First-principles data

We ran r2SCAN+rVV10 on the etch step Br2(g) → Br (on a further Ge) + Br (on the site's own Ge), with the surface's Ge-Ge and Ge-Ge (the named bond) parted, and Ge-H formed (the first reaction of Br2 near the Ge-Ge back bond of (*Ge)3GeH) on Ge(111) with a monolayer of H (one on each outermost Ge atom) (A_cell = 1.25 nm²) and found that its scissile Br–Br bond length in the transition-state geometry is 2.69 Å and its TS imaginary frequency (lower bound) is 343 1/cm.